Mg3Zn5O8 (space group P3m1)
functional: GGA-PBEsol
volume: 11.8 Å³ per atom

Cs5Sr2As3 (space group I4/mmm)
functional: GGA-PBE
volume: 43.4 Å³ per atom

RuNiGe2 (space group P4/mmm, no. 123), at the lattice parameters of RuNiSi2
functional: AM05
density of electronic states g(E) within roughly 0.2 eV on either side of the Fermi level: 0.400 states/eV per atom
average Fermi velocity: 4.886 10⁵ m/s

GeSiO4 (space group P63, no. 173), at p = 9 GPa
functional: r²SCAN
calculated lowest direct band-gap energy E_dir: 5.435 eV